Simulation summary

Compound & Symmetry & Theory & Result \\
\hline
Ba4AgTe3 & Pmmm & r²SCAN+rVV10 & n(Te 5p) per atom summed over filled states 5.4; tellurium 5p band centre (filled states only, Fermi level at zero) -3.11 eV \\
Zn3GaAl & P6_3mc, #186 & r2SCAN & average Bader charge of Zn -0.12 e; average Bader charge of Ga -0.07 e; average Bader charge of Al 0.43 e \\